Computed values

## Sr2Ga2Al (space group No. 12), Ge_{Ga} (9-fold site), 1 in 12
r2SCAN results
substitution energy: -0.62 eV

## InNiO3 (space group R3c), (11-20) surface, 7.8 Å film
PBEsol results
ionization potential: 5.87 eV

## YPd3AuB (space group P6/mmm), Hf substituting for Y (18-fold site), 1 in 6
r2SCAN-L results
electronic density of states near the Fermi level (within about 0.4 eV): 0.437 states/eV per atom

## PdAgO2 (space group C2/m), (100) surface, 11.5 Å film
r2SCAN results
surface formation energy: 1.04 J m-2

## Li3SrNb4O12 (space group Im-3), neutral Li vacancy, 40-atom cell
r2SCAN results
electronic density of states near the Fermi level (within about 0.4 eV): 0.117 states/eV per atom

## BiSbTe3 (space group No. 160)
r2SCAN+D3(BJ) results
computed E_g (direct): 0.487 eV

## InGa2N2As (space group No. 156), neutral As_{In} (site 1 of 2), 48-atom cell
HISS results
computed electronic gap between occupied and empty levels: 0.000 eV

## Ti3NbNiCu3 (space group Pmm2)
SevenNet-0 (machine-learned potential) results
G_Hill: 33.50 GPa
Young's modulus E in the Hill approximation: 94.13 GPa
highest Γ-point phonon frequency of the simulation cell: 254.4 cm^-1
Voigt-Reuss-Hill Poisson ratio ν_VRH: 0.405
speed of sound (longitudinal, polycrystalline): 5.466 km/s
transverse sound velocity v_t of the polycrystalline aggregate: 2.186 km/s

## HfNbIn(110) surface (space group No. 107), 7.5 Å film
HSE06 results
computed E_gap: 0.00 eV

## ZrWSi (space group Pnma), (001) surface, 8.2 Å film
MGGAC results
WF: 4.26 eV

## CaMg5Y4 (space group P4/mmm), neutral Y vacancy (8-fold site), 40-atom cell
PBEsol results
electronic density of states near the Fermi level (within about 0.4 eV): 1.023 states/eV per atom

## skutterudite LaPt4Ge12, neutral H_{i}, 34-atom cell, from the pure elements
HSE06 results
remark: doubtful: it includes the strain energy of another functional's geometry
E_f: 0.27 eV

## La8P4Se3 (space group No. 12)
r2SCAN results
B_0: 67 GPa

## HfTi5Te18 (space group No. 1)
HSE06+D3(BJ) results
electronic density of states near the Fermi level (within about 0.4 eV): 0.274 states/eV per atom

## Co2AgCu4 (space group No. 160)
PET-OMat-S (machine-learned potential) results
B_0: 142 GPa

## MgHf2C(11-20) surface (space group No. 160), 8.1 Å film
r2SCAN results
WF: 3.41 eV